Calculated properties

HISS+SOC gives Zn7S2Se2Te3 (R3m) a calculated E_g (direct) of 1.363 eV.